We ran HSE06 at r2SCAN's lattice on the vacancy-nitrogen pair (Va_{O}–N_{O}) in indium gallium zinc oxide (space group P2/m) (row-ordered Ga/Zn, charge state +1, Cs symmetry) and found that its average N–Ga bond length over 2 bonds to the defect N is 1.873 Å.